First-principles data

With r2SCAN meta-GGA, we obtain for Hf2Mo (#139) a density of states within about 0.2 eV of the Fermi level of 1.264 states/eV per atom, a mean Fermi velocity of 3.605 10⁵ m/s, a Drude plasma energy (mean over directions) of 5.292 eV, a Drude plasma energy (in the basal plane) of 5.559 eV, a Drude plasma energy (along c) of 4.712 eV and a resistivity times mean free path, ρλ (mean over directions) of 7.518 10⁻¹⁶ Ω m².
With HSE06 hybrid DFT, we obtain for Cu2SiTe3 (#44) a density of states within about 0.2 eV of the Fermi level of 0.043 states/eV per atom.
Calculations on ε-TaN (#189) (pressurized to 4 GPa) with HSE06 hybrid DFT yield a density of states within about 0.2 eV of the Fermi level of 0.066 states/eV per atom.
Calculations on C54 TiSi2 (-1.2% uniaxial deformation along [100]) with GGA-PBEsol yield a density of states within about 0.2 eV of the Fermi level of 0.368 states/eV per atom, an energy relative to the unstrained cell of 1.929 meV/atom and a uniaxial stress, positive in tension of -3.953 GPa.
Calculations on LaZnSn2 (#129) with HSE06 hybrid DFT yield a density of states within about 0.2 eV of the Fermi level of 0.416 states/eV per atom, a shear modulus (Hill average) of 37.29 GPa, a Young's modulus (Hill average) of 92.46 GPa, an elastic constant C11 of 114.4 GPa, an elastic constant C12 of 39.84 GPa and an elastic constant C13 of 39.86 GPa.
Calculations on Cu2AgZn (#123) (keeping the Pd2AgZn lattice) with vdW-DF3-opt2 yield a density of states within about 0.2 eV of the Fermi level of 0.310 states/eV per atom and a mean Fermi velocity of 9.838 10⁵ m/s.
With GGA-PBEsol, we obtain for Hf3TiCN3 (#221) a density of states within about 0.2 eV of the Fermi level of 0.354 states/eV per atom, a shear modulus (Hill average) of 184.6 GPa, a Young's modulus (Hill average) of 452.1 GPa, an elastic constant C11 of 580.9 GPa, an elastic constant C12 of 120.1 GPa and an elastic constant C44 of 159.1 GPa.
With r2SCAN+D3(BJ), we obtain for 1T-TaS2 (P-3m1) a density of states within about 0.2 eV of the Fermi level of 0.505 states/eV per atom and a mean Fermi velocity of 5.318 10⁵ m/s.